DFT results

antiparallel bilayer of MgCl2 on HfS2 with its upper layer shifted 7/12 of the cell's long diagonal from AbC CbA stacking, ABC notation read from the bottom, anion planes capitalized, common strained lattice, AbC AcB reached at 1/3
functional: r2SCAN+rVV10
remark: not checked against measurements
relative stacking energy (AbC AcB set to zero): 11.11 meV per unit cell
interlayer gap Δz between the interfacial atomic planes: 3.195 Å
electrostatic potential jump from the vacuum below to the vacuum above: 73.5 mV

amorphous In-Ga-Zn oxide (In:Ga:Zn = 10:1:1), O atom (bonded to 3 In and 1 Zn; 3.27 Å from the defect) at an O vacancy holding two H (charge +2; as one H on metal and a hydroxyl; the missing O was bonded to 2 Ga and 1 Zn; nearest metals Ga at 1.8 Å, Zn at 1.9 Å, Ga at 2.8 Å, Ga at 3.2 Å and In at 3.5 Å)
functional: LAK on r2SCAN geometries
remark: such values missed their lab check; a learned potential made the glass
nuclear quadrupole coupling constant C_Q of ¹⁷O: 1.65 MHz